| Compound | Symmetry | System | Functional | Remark | Result |
|---|---|---|---|---|---|
| Co2PdPtNi8 | C2/m | - | DFT-PBEsol | - | mean interatomic distance between palladium and its 12 nearest neighbouring atoms 2.530 Å; mean interatomic distance between platinum and its 12 nearest neighbouring atoms 2.529 Å |
| alpha-CaF₂ | - | Te_Ca, 1 in every 8 substituted | DFT-r2SCAN | - | cell length a 5.530 Å; average nearest-neighbor distance at the 8-coordinate dopant site 2.539 Å; change in cell volume per atom 5.047 % |
| α-SnS | Pnma | Nb_Sn, 1 in every 16 substituted | AM05 | doubtful: the moment doesn't fit the electron count, so bands are partly filled on this k-mesh | net spin magnetization integrated over the cell 2.79 μ_B; maximum spin magnetic moment on a single atom 1.572 μ_B |
| BaMg2FeH8 | P-3m1 | (10-10) surface, 7.8 Å film | rMGGAC | - | CBM depth below vacuum 1.90 eV |